Simulation summary

compound & symmetry & theory & result \\
\hline
Dy8Si8O27 & P2/m & r2SCAN meta-GGA & E$_{ST}$(h⁺) 1.39 eV; hole polaron level above the VBM 3.15 eV \\
KHTe$_{2}$O$_{6}$F$_{2}$ & P$\bar{1}$ & HSE06 hybrid DFT & calculated smallest direct gap 4.85 eV; calculated electronic band gap E$_{g}$ with SOC included 4.56 eV \\